We ran LDA on r²SCAN+rVV10 geometries on a vacuum-separated HfO<sub>2</sub> (111) slab containing 8 cation planes and constructed from the cubic structure (space group Fm-3m) (bare surfaces, constrained to its original symmetry) (remark: not checked against measurements) and found that its energy of the uncleaved crystal above the bulk monoclinic phase (space group P21/c) is 166.0 meV per cation.

When an unsupported 7-cation-layer (011) slab cleaved from ferroelectric o-ZrO<sub>2</sub> (Pca21) (polar c axis, bare surfaces) is calculated with PBEsol on r²SCAN+rVV10 geometries (remark: not checked against measurements), the energy of the uncleaved crystal above the bulk monoclinic phase (space group P21/c) is 52.3 meV per cation.

We ran r²SCAN on r²SCAN+rVV10 geometries on a free-standing (110) film of 8 cation layers cut from polar orthorhombic (Pca21) Hf0.5Zr0.5O2 (polar axis c, Hf and Zr in alternate planes, with 3 × (O replaced by 2 F) on each face per 37 Å² cell) (remark: not checked against measurements) and found that its energy of the uncleaved crystal above the bulk monoclinic phase (space group P21/c) is 55.3 meV per cation.